Computed values

We ran r2SCAN+rVV10 on Rb₂AsI₅ [I4mm, no. 107] and found that its energy offset between the first and second valence bands is 0.07 eV.
When LaBO₃ (lanthanum orthoborate) [P1̄, no. 2] is calculated with DFT (r2SCAN), the shear modulus of elasticity is 38.8 GPa, the elastic modulus (E) is 103 GPa, the Poisson's ratio is 0.32, the mass density is 5.02 g cm⁻³, the bulk modulus B is 78.0 GPa and the Ranganathan–Ostoja-Starzewski anisotropy index is 3.8. In the lab, LaBO3 (high-temperature monoclinic, P21/m) shows a density of 5.06 g/cm³ (directly measured density).